According to DFT-r2SCAN, an O atom (bonded to 2 In, 1 Ga and 1 Zn; 3.61 Å from the defect) at interstitial H (charge -1; as a hydroxyl; nearest metals Zn at 2.3 Å, Ga at 2.3 Å, In at 2.6 Å, Ga at 2.7 Å and Ga at 3.2 Å) in a-InGaZnO$_{4}$ (remark: such values missed their lab check; a learned potential made the glass; it may ionize in a larger cell; metals trap two of the electrons, and in HSE06 such forms are almost never as stable as charge +1; includes a lasting rearrangement of the glass) has a quadrupole coupling C_Q of ¹⁷O of -2.42 MHz and a field-gradient asymmetry η of 0.64.
According to r2SCAN+rVV10, monoclinic Hf$_{0.5}$Zr$_{0.5}$O$_{2}$, space group P21/c, with Ti substituted on 6.25% of the cation sublattice (coherent with the (111) plane of the polar phase at -1% biaxial strain, in its own most stable orientation, one SQS supercell (Hf$_{15}$Zr$_{15}$Ti$_{2}$O$_{64}$)) (remark: the monoclinic phase is strongly distorted) has a volume per cation site of 34.60 Å³ and a mean in-plane stress (positive if tensile) of -0.2 GPa.